SrMo6Te8 (space group R-3) was studied in r2SCAN+rVV10, where its unsigned quadrupole coupling constant (QCC) of Mo equals 1.86 MHz and its highest Mo NQR frequency equals 0.543 MHz. CrNi2Cu (space group P4/mmm) was studied in DFT-r2SCAN, where its unsigned quadrupole coupling constant (QCC) of Ni equals 4.08 MHz, its highest Ni NQR frequency equals 2.04 MHz, its principal component of the electric field gradient at the copper site equals 0.86 ×10²¹ V/m², its (V_xx − V_yy)/V_zz at the Cu site equals 0.00, its unsigned quadrupole coupling constant (QCC) of Cu equals 4.55 MHz and its highest Cu NQR frequency equals 2.28 MHz. Within DFT-r2SCAN, Sr2Ni4GeSi (space group P-3m1) is found to have an unsigned quadrupole coupling constant (QCC) of Ge of 65.4 MHz, a highest Ge NQR frequency of 10.9 MHz, a principal component of the electric field gradient at the silicon site of 5.29 ×10²¹ V/m² and a (V_xx − V_yy)/V_zz at the Si site of 0.00. Within DFT-r2SCAN, LiRuF4 (space group P21/c) is found to have an unsigned quadrupole coupling constant (QCC) of Ru of 171 MHz and a highest Ru NQR frequency of 48.2 MHz.